DFT results

Formula & Space group & Theory & Effective mass of electrons [mₑ] \\
\hline
Ag3Sc(AsO4)2 & C2/m & r2SCAN meta-GGA & 0.40 \\
cesium lead cadmium chloride Cs₃PbCd₂Cl₉ & P-3m1 & r2SCAN+rVV10 & 0.33 \\